DFT results

DD-PBE0 on r2SCAN geometries run on an extra K atom in amorphous In2O3, charge +1, mean over cells (remark: not checked against measurements; a learned potential made the glass) finished: diffusion barrier for 10 Å of travel starting at the global-minimum site = 2.96 eV
harmonic transition-state theory on optB88-vdW//rev-vdW-DF2 run on reaction Ru(CH3C(O)CC(CH3)O)* → Ru* + CH3C(O)CC(CH3)O* on Ru/Si-terminated CsCl-type RuSi(110) (remark: the same calculation in rev-vdW-DF2 missed its lab check on barriers; the saddle has no imaginary mode on a rigid slab) finished: log10 of the forward rate coefficient in s⁻¹ at 200 °C = 8.4, log10 of the forward rate coefficient in s⁻¹ at 300 °C = 9.1, log10 of the forward rate coefficient in s⁻¹ at 400 °C = 9.6, log10 of the reverse rate constant in s⁻¹ at 300 °C, per site at unit coverages = 11.6
rev-vdW-DF2//r2SCAN+rVV10 run on AlN(0001), with three F for every four top Al atoms, etch step *AlF2 + HCl(g) → *AlF2-Cl + H (on 1 N) (HCl splitting its H-Cl bond), in-plane supercell area: 1.00 nm2 (remark: not checked against measurements; the polar slab has an unscreened field) finished: adsorption energy of the unreacted molecule (negative = exothermic) = -1.08 eV
DFT (LDA) run on polar orthorhombic (Pca21) ZrO2 with Nb on 3.12% of the cation sites and N on 1.56% of the anion sites, stress-free, one quasi-random Zr31NbO63N cell, uniform polarization reversal with the polar and spacer layers swapping roles (remark: not checked against measurements) finished: total energy change on polarization reversal with the dopant configuration frozen = 3.2 meV per formula unit, Psp (half the switching charge along c) = 57.1 μC/cm²
scalar-relativistic r2SCAN run on isolated neutral Xe–Ba atom pair, for the lowest state found, signed by the polarity of the barium end finished: μ(R = 2.4 Å) = -0.28 D, μ(R = 2.6 Å) = -1.15 D, μ(R = 2.8 Å) = -1.93 D, μ(R = 3 Å) = -2.51 D, μ(R = 3.25 Å) = -2.87 D, μ(R = 3.5 Å) = -2.85 D
ωB97X-D3(BJ) run on gaseous WSF3⁻, singlet, anion of: trifluorosulfidotungsten finished: W Hirshfeld charge = 0.28 e, S Hirshfeld charge = -0.45 e, algebraically smallest Hirshfeld charge of an individual fluorine atom = -0.33 e, highest net charge on an individual fluorine atom from Hirshfeld population analysis = -0.25 e
ωB97M-V/SMD//B3LYP-D4 with 12 explicit outer waters run on [Ta(SO3)(OH)3(H2O)] species in an aqueous medium, octahedral, singlet, ligand bound by 2 O; ligand, in any protonation state: sulfite finished: total IAO charge on the outer water molecules = 0.26 e
LAK on r2SCAN geometries run on a-InGaZnO (In:Ga:Zn = 5:1:3), O atom (bonded to 3 In at 2.03 to 2.11 Å), pristine structure from quench run 4 (remark: such values missed their lab check; a learned potential made the glass) finished: ¹⁷O C_Q = 5.43 MHz
LAK on r2SCAN geometries run on non-crystalline In-Ga oxide of metal composition In:Ga = 1:5, O atom (bonded to 2 In and 2 Ga; 3.66 Å from the defect) at an O vacancy (charge +2; the missing O was bonded to 3 Ga; nearest metals Ga at 2.0 Å, Ga at 2.1 Å, Ga at 2.5 Å, In at 3.0 Å and Ga at 3.3 Å) (remark: such values missed their lab check; a learned potential made the glass) finished: ¹⁷O C_Q = 1.71 MHz
harmonic transition-state theory on RPBE//rev-vdW-DF2 run on H2* + Cl* → HCl* + H* on the aluminum-terminated (110) surface of Al3Ta finished: log10 of the forward rate constant in s⁻¹ at 200 °C, per site at unit coverages = -4.6, log10 of the forward rate constant in s⁻¹ at 300 °C, per site at unit coverages = -2.0, log10 of the forward rate constant in s⁻¹ at 400 °C, per site at unit coverages = -0.2, log10 of the reverse rate constant in s⁻¹ at 300 °C, per site at unit coverages = 12.1
RPBE//r2SCAN+rVV10 run on bare (111) face of platinum, reaction Hf(OtBu)4 → Hf(OtBu)3* + OtBu* (Hf(OtBu)4 = tetrakis(tert-butoxo)hafnium), 1.67 nm² periodic slab model (remark: not checked against measurements; its electronic state is in doubt) finished: ΔEr for forming the adsorbed products from the non-interacting reactants = 1.80 eV
ωB97X-D3(BJ) run on gaseous SiMe2(NMe2), name: (dimethylamido)dimethylsilicon finished: central atom–ligand distance d(Si–C) = 1.884 Å, Si–N interatomic distance = 1.736 Å, C-Si-C bond angle = 109 degrees, angle between the Si–C and Si–N bonds = 109 degrees
rev-vdW-DF2 run on transfer of one nitrogen atom from adsorbed MoONCl to the Mo/N-terminated β-Mo2N(001) surface to leave adsorbed MoOCl finished: TS Mo···N distance (bond cleavage) = 3.26 Å, TS imaginary mode frequency with a frozen slab (absolute value) = 90 cm-1, total net Bader charge of the adsorbed species in the TS geometry = -1.51 e, zero-point energy contribution to the forward activation barrier = -0.02 eV
r2SCAN-D4//ωB97X-D3(BJ) run on the gas-phase dissociative ionization e⁻ + W(NH2)2 → W(NH2) + NH2⁺ + 2 e⁻ (remark: not checked against measurements; a ground state's spin is unsure) finished: minimum energy thermochemically required for the reaction at 0 K = 15.28 eV
CCSD(T)//ωB97X-D3(BJ) run on dissociative electron capture by CF3CH2CHF2 in the gas phase giving CF3CH2 + CHF2⁻, parent molecule: 1,1,1,3,3-pentafluoropropane (remark: not checked against measurements) finished: minimum energy thermochemically required for the reaction at 0 K = 3.36 eV
DFT (r2SCAN) run on non-crystalline Ga-Zn oxide of metal composition Ga:Zn = 1:2, O atom (bonded to 2 Ga and 1 Zn; 3.45 Å from the defect) at an O vacancy (charge 0; the missing O was bonded to 1 Ga and 2 Zn; nearest metals Ga at 1.5 Å, Zn at 1.6 Å, Zn at 2.0 Å, Ga at 3.1 Å and Zn at 3.6 Å) (remark: not checked against measurements; a learned potential made the glass; with the core hole its sign may differ) finished: initial-state O 1s core-level shift (CLS) from the mean O binding energy in the defect-free film = 0.06 eV, defect-induced initial-state shift in the O 1s binding energy of the same atom = -0.02 eV
PBEsol ΔSCF on r2SCAN+rVV10 geometries run on clean NiAl(110) slab, Xe atom (no bond to the surface) of reacted XeF2 (split into Xe (with no bond to the surface) and 2 × F (on Al)), surface concentration Γ = 1.08 nm⁻² (remark: its lab check passed, but had no case like this; other products may be lower; the hole is probably overscreened in this small cell) finished: Xe 3d5/2 core-level binding energy relative to EF (calibrated against one experimental peak) = 670.22 eV
r2SCAN+rVV10 run on unsupported (110) nanosheet comprising 8 cationic layers of m-Hf0.5Zr0.5O2 (P21/c), alternating Hf and Zr planes, 1×2 supercell, clean surfaces (remark: not checked against measurements; the k-mesh can miss a band edge) finished: χ (from bulk CBM, face with higher E_vac) = 1.83 eV, bulk-referenced electron affinity (lower-vacuum-level side) = 1.79 eV
r2SCAN+rVV10 run on WCl6 on mono-H-terminated Si(100)-(2×1), both dimer atoms carrying one H each, associative (non-dissociative) adsorption at 0.85 nm⁻² (remark: the gap nearly closes, so it's sensitive to the cell and method) finished: Bader charge on the adsorbate (net, positive for electron loss) = -0.23 e, ΔE_vac on adsorption = 0.46 eV
r2SCAN-D4//PBE0-D3(BJ) run on gas-phase reaction B(NEtMe)3 + H2S → B(NEtMe)2(SH) + HNEtMe (remark: not checked against measurements) finished: reaction enthalpy at 298 K = 17.1 kJ mol⁻¹
ωB97M-V//ωB97X-D3(BJ) run on gas-phase dissociation SnMe2Et⁻ → SnMe2⁻ + C2H5 (remark: not checked against measurements) finished: dissociation energy at 0 K = 2.34 eV
DD-r2SCAN + one-dimensional multiphonon theory with HSE06 coupling run on 4H-carborundum (P63mc), complex of P at the Si position and a H interstitial, at a hexagonal (h) Si lattice site, total spin moment 1 μB in the +1 charge state and 0 μB in the 0 charge state, a metastable rather than ground state in the +1 charge state (remark: one charge is never the lowest (negative U); other routes probably dominate; such values missed their lab check badly, and real capture can be far faster) finished: electron capture cross-section σn at 300 K via direct multiphonon emission, defect charge q = +1 before capture = 2.9e-23 cm²
scalar-relativistic r2SCAN run on isolated neutral F–Ti atom pair, lowest-energy electronic state found finished: highest occupied orbital eigenvalue εH at 0.125 Å = -3.29 eV, highest occupied orbital eigenvalue εH at 0.15 Å = -3.08 eV, highest occupied orbital eigenvalue εH at 0.2 Å = -2.86 eV, highest occupied orbital eigenvalue εH at 0.25 Å = -2.67 eV, highest occupied orbital eigenvalue εH at 0.3 Å = -3.07 eV, highest occupied orbital eigenvalue εH at 0.35 Å = -3.41 eV
r2SCAN-D4//PBE0-D3(BJ) run on gaseous TaCl5, 10 Pa mixed with 100 Pa of N2 (remark: not checked against measurements) finished: log10 f_monomer at equilibrium, formula-unit basis, 100 °C = 0.0, log10 f_monomer at equilibrium, formula-unit basis, 200 °C = 0.0, log10 f_monomer at equilibrium, formula-unit basis, 300 °C = 0.0, log10 f_monomer at equilibrium, formula-unit basis, 400 °C = 0.0
r2SCAN-D4//ωB97X-D3(BJ) run on the gas-phase dissociative electron attachment e⁻ + CrH2 → CrH⁻ + H (remark: not checked against measurements; a ground state's spin is unsure) finished: minimum energy thermochemically required for the reaction at 0 K = 1.70 eV
hybrid DFT (HSE06) run on O vacancy in the near-interface region of SiO2 on polar-face 4H-SiC, 2.6 Å into a-SiO2 from interface 1, SiO2/4H-SiC(0001) (Si face), 2 Si neighbors (remark: one site in one model; the carrier is trapped on other atoms nearby; not converged with the cell's size; this method missed its lab check) finished: effective correlation energy U_eff at charge state +1 = -1.00 eV
harmonic transition-state theory on rev-vdW-DF2 run on elementary step *Si2H6 → *SiH3SiH2 + *H on Si-terminated C54-TiSi2(111) in the presence of 4.4 preadsorbed CH3CH(CH3)O per nm², periodic surface cell of 1.36 square nanometres (remark: this method missed its lab check on clean surfaces' barriers; the surface itself rearranges; the layer rearranges into a lower form than its reference; an adsorbed state may be short-lived; the layer has a lower arrangement that the search missed; counts from the reactant's rearranged layer; the top may be too high, as its layer is in a higher form than the reactant's; the search may have missed a lower arrangement of the layer; the barrier may be far too high, as the top wasn't joined to the reactant; no saddle, as the path falls straight to the products; further bonds break past the saddle) finished: log10 of the forward rate coefficient in s⁻¹ at 200 °C = -0.3, log10 of the forward rate coefficient in s⁻¹ at 300 °C = 1.3, log10 of the forward rate coefficient in s⁻¹ at 400 °C = 2.4
ωB97M-V/SMD//B3LYP-D4 run on aqueous HF + HCl etch step that breaks the Si-O bond of the SiO2 model cluster Si(OH)3-OSiH3, 1 M pre-complexed etchant, +3 explicit H2O, associative route, alternative to the lowest route found (remark: this method missed its lab check) finished: Gibbs free energy barrier at 25 °C (largest rise from the reactants or any preceding minimum) = 59.6 kJ mol⁻¹
DFT-PBEsol run on molybdenum (Mo) (Im-3m), [1-11] step on the (110) surface, non-reconstructed (5 4 -1) vicinal slab, 1 ML step height, 11.5 Å terrace width finished: step relaxation energy per period (unrelaxed minus relaxed) = 172 meV, total coordination deficit per step period relative to the terraces (r_cut = 3.25 Å) = 2, unit cell length along the step edge = 2.71 Å, h_step = 2.21 Å
PBE0-D3(BJ)/SMD//B3LYP-D4 run on germanium Ge-Ge bond oxidation (aqueous, oxidizer H2O2, cluster model Ge(GeH3)2F-GeH3), 3 additional explicit water molecules, 1 M etchant, stepwise oxidation (remark: this method missed its lab check; the change with temperature is unreliable; ωB97M-V's barriers for Ge and SiGe are far above those from measured etch rates) finished: log10 of the per-bond transition state theory rate in s⁻¹ at 80 °C in 1 M etchant = -6.9
unimolecular rate theory on ωB97M(2)//PBE0-D3(BJ) run on gaseous RhO2, 10 Pa mixed with 100 Pa of N2 (remark: the same calculation in ωB97M-V missed its lab check on main-group rates; far from the other functionals) finished: log10 of the total first-order rate constant for one-step unimolecular decomposition, in s⁻¹, at 100 °C = -45.6, log10 of the total first-order rate constant for one-step unimolecular decomposition, in s⁻¹, at 200 °C = -34.0, log10 of the total first-order rate constant for one-step unimolecular decomposition, in s⁻¹, at 300 °C = -26.5, log10 of the total first-order rate constant for one-step unimolecular decomposition, in s⁻¹, at 400 °C = -21.2
rev-vdW-DF2//r2SCAN+rVV10 run on bare (0001) face of ruthenium, reaction Ru(tmm)(CO)3 → C7H5O3Ru* + H* (by C-H scission; Ru(tmm)(CO)3 = tricarbonyl(trimethylenemethane)ruthenium) at a full inhibitor layer of CF3COOH (bound by CF3COOH → C2O2F3* + ½ H2; 6.3 per nm²), 1.57 nm² periodic slab model (remark: not checked against measurements; a surface atom is drawn up, over an unknown barrier; from a constrained structure, not a true saddle; the inhibitors move aside, over an unknown barrier) finished: apparent barrier (transition state vs. separated reactants) = 7.11 eV, activation barrier relative to the adsorbed state = 7.37 eV, shift of the transition-state energy by the inhibitor, inhibited less uninhibited surface, each at its best site = 10.14 eV